Simulation summary

* Ru1 Sb1 Te1 [P2₁, #4]: HSE06 hybrid DFT calculated least direct gap 1.46 eV, calculated band gap with spin-orbit coupling 1.36 eV, calculated least direct gap with spin-orbit coupling 1.44 eV [lab value: Ru1 Sb1 Te1 (P21/c): band gap 0.5 eV]
* Sr2CaWN4 [Pmn21]: HSE06 hybrid DFT calculated least direct gap 3.28 eV, calculated band gap with spin-orbit coupling 3.12 eV, calculated least direct gap with spin-orbit coupling 3.28 eV
* Cu1 F5 Ni1 [P1̄, #2]: HSE06 hybrid DFT calculated least direct gap 0.72 eV
* Ba2 F6 O2 [P1̄, #2]: HSE06 hybrid DFT calculated least direct gap 2.31 eV
* tetragonal AgTaO₃: HSE06 hybrid DFT calculated least direct gap 3.19 eV, calculated band gap with spin-orbit coupling 3.13 eV, calculated least direct gap with spin-orbit coupling 3.13 eV
* Ca1 Mg1 Se2 [R3m, #160]: HSE06 hybrid DFT calculated least direct gap 3.37 eV, calculated band gap with spin-orbit coupling 3.00 eV
* Fe1 H6 Pa1 [R3̄m, #166]: r2SCAN meta-GGA calculated least direct gap 0.65 eV, calculated band gap with spin-orbit coupling 0.46 eV
* Cr1 K3 O4 [Fmm2, #42]: HSE06 hybrid DFT calculated least direct gap 2.67 eV
* Zr2Se3S [Pmn21]: r2SCAN+rVV10 calculated least direct gap 0.86 eV
* Ba1 Be2 F8 Zn1 [C2/m, #12]: r2SCAN meta-GGA calculated least direct gap 6.91 eV
* Cl6 K1 Mg1 Sc1 [P3̄1c, #163]: r2SCAN+rVV10 calculated least direct gap 4.63 eV
* F8 K2 Pt1 [C2/m, #12]: HSE06 hybrid DFT calculated least direct gap 1.66 eV